Computed values

| Compound | System | Method | Remark | Result |
|---|---|---|---|---|
| freestanding Al2O3 thin film with (001) surfaces and 3 cation layers derived from the bulk θ structure (C2/m) | Miller indices referred to a 11.8 × 2.9 × 5.6 Å cell, clean surface | PBEsol on r2SCAN+rVV10 geometries | not checked against measurements; it may have no barrier to the lower form; only metastable | E_surf (mean of both faces) 1.94 J/m²; E_rel (ref. bulk α corundum, R-3c) 785.3 meV per cation; size of the vacuum-level shift from one face to the other 0.59 eV |
| Pca2_1 ZrO2 (001) slab in vacuum (6 cation layers) | polar axis along c, 1×2 supercell, 1 O²⁻ transferred from the negative to the positive surface per 53 Å² | one-shot HSE06 on r2SCAN+rVV10 orbitals and geometries | not checked against measurements; it may have no barrier to the lower form; only metastable | E_surf (mean of both faces) 1.71 J/m²; energy with respect to the bulk monoclinic (P21/c) phase 537.1 meV per cation |